strontium lead chloride (Sr2PbCl6) (space group #136) / r2SCAN+rVV10 / electron mass (in the ab plane) 4.0 m_e / electron mass (along c) 17 m_e
CsCO2N4 (space group #2) / DFT (r2SCAN) / electron mass (at 3° from c) 26 m_e
strontium scandium rhodium oxide (Sr3ScRhO6) (space group #167) / DFT (r2SCAN) / electron mass (in the ab plane) 7.7 m_e / electron mass (along c) 4.2 m_e
magnesium selenide (MgSe) (space group #160) / r2SCAN+rVV10 / electron mass (in the ab plane) 0.22 m_e / electron mass (along c) 0.22 m_e
Rb2TlBi (space group P21/m) / r2SCAN+rVV10 / electron mass (along b) 0.090 m_e / electron mass (at 19° from [10−1]) 0.23 m_e / electron mass (at 2° from [101]) 2.4 m_e
C13H14Br2 (space group #2) / r2SCAN+rVV10 / electron mass (at 11° from [1−1−1]) 5.0 m_e / electron mass (at 14° from [110]) 19 m_e / electron mass (at 3° from [101]) 39 m_e
Mg4CdS5 (space group P3m1) / DFT (r2SCAN) / electron mass (in the ab plane) 0.27 m_e / electron mass (along c) 12 m_e
tin vanadium bromide (SnVBr4) (space group #10) / r2SCAN+U+rVV10 / electron mass (along c) 0.75 m_e / electron mass (along b) 0.75 m_e / electron mass (normal to the bc plane) 10 m_e
rhodium triiodide (RhI3) (space group #12) / r2SCAN+rVV10 / electron mass (at 12° from [101]) 0.85 m_e / electron mass (along b) 2.8 m_e / electron mass (at 12° from [10−1]) 2.8 m_e
potassium aluminum germanide (K5AlGe8) (space group #166) / DFT (r2SCAN) / electron mass (in the ab plane) 0.36 m_e / electron mass (along c) 0.98 m_e
Ag2SnSeS2 (space group #36) / r2SCAN+rVV10 / electron mass (along c) 0.082 m_e / electron mass (along b) 0.12 m_e / electron mass (along a) 0.14 m_e
rubidium thallium oxide (Rb3TlO3) (space group #14) / DFT (r2SCAN) / electron mass (along b) 0.47 m_e / electron mass (at 3° from [101]) 0.49 m_e / electron mass (at 25° from [10−1]) 0.52 m_e
calcium bismuth sulfide (CaBi4S7) (space group #8) / r2SCAN+rVV10 / electron mass (along b) 0.16 m_e / electron mass (along a) 0.27 m_e / electron mass (normal to the ab plane) 48 m_e
RbHCl (space group #14) / r2SCAN+rVV10 / electron mass (along b) 0.79 m_e / electron mass (at 15° from [10−1]) 0.85 m_e / electron mass (at 19° from [101]) 1.2 m_e
Na2Cr2SiSe6 (space group C2/m) / DFT (r2SCAN) / electron mass (at 4° from a) 1.1 m_e / electron mass (along b) 1.7 m_e / electron mass (at 4° from the normal to the ab plane) 6.9 m_e
Rb3ScCr2S6 (space group C2/m) / DFT (r2SCAN) / electron mass (at 16° from a) 1.6 m_e / electron mass (along b) 2.5 m_e / electron mass (at 16° from the normal to the ab plane) 4.3 m_e
BaAu2O4 (space group I41/a) / DFT (r2SCAN) / electron mass (in the ab plane) 5.6 m_e / electron mass (along c) 4.1 m_e
KTl2BrF2 (space group #11) / r2SCAN+rVV10 / electron mass (along b) 0.55 m_e / electron mass (at 10° from a) 0.77 m_e / electron mass (at 10° from the normal to the ab plane) 2.0 m_e
CsRb2BP2 (space group #15) / r2SCAN+rVV10 / electron mass (along b) 0.48 m_e / electron mass (at 8° from the normal to the ab plane) 0.55 m_e / electron mass (at 8° from a) 0.70 m_e
sodium iron chloride (Na2Fe2Cl7) (space group #4) / r2SCAN+U+rVV10 / electron mass (along b) 35 m_e
sodium yttrium protactinium selenide (Na3Y3PaSe8) (space group #166) / r2SCAN+rVV10 / electron mass (in the ab plane) 0.87 m_e / electron mass (along c) 0.96 m_e
sodium praseodymium osmium oxide (NaPr2OsO6) (space group #14) / DFT (r2SCAN) / electron mass (at 15° from c) 5.9 m_e / electron mass (at 15° from the normal to the bc plane) 17 m_e
copper platinum oxide (Cu4PtO5) (space group #10) / DFT (r2SCAN) / electron mass (along b) 1.3 m_e / electron mass (at 21° from a) 8.6 m_e / electron mass (at 9° from [101]) 14 m_e
GdCrPoO6 (space group #163) / DFT (r2SCAN) / electron mass (in the ab plane) 6.8 m_e / electron mass (along c) 4.8 m_e
rubidium strontium neptunium telluride (Rb2SrNpTe4) (space group #10) / r2SCAN+rVV10 / electron mass (along b) 2.1 m_e / electron mass (along a) 17 m_e
barium lead phosphide (BaPb2P2) (space group #166) / r2SCAN+rVV10 / electron mass (in the ab plane) 0.13 m_e / electron mass (along c) 0.75 m_e
CsAuCl2 (space group P63/mmc) / r2SCAN+rVV10 / electron mass (in the ab plane) 1.1 m_e / electron mass (along c) 0.57 m_e
Ca2HgO2Cl2 (space group C2/m) / DFT (r2SCAN) / electron mass (at 6° from the normal to the bc plane) 0.47 m_e / electron mass (at 6° from c) 0.81 m_e / electron mass (along b) 0.90 m_e
RbAlTi3O8 (space group Cm) / DFT (r2SCAN) / electron mass (along b) 1.3 m_e / electron mass (at 22° from the normal to the ab plane) 27 m_e / electron mass (at 22° from a) 44 m_e
barium beryllium hydride (BaBe2H6) (space group #15) / DFT (r2SCAN) / electron mass (at 4° from a) 0.30 m_e / electron mass (at 4° from the normal to the ab plane) 0.62 m_e / electron mass (along b) 1.4 m_e
Cu2FeGeS4 (space group #82) / DFT (r2SCAN) / electron mass (in the ab plane) 4.9 m_e / electron mass (along c) 1.5 m_e
Cs2Rb4ZnFeO5 (space group Cm) / r2SCAN+U / electron mass (at 3° from [10−1]) 0.57 m_e / electron mass (across that direction) 0.42 m_e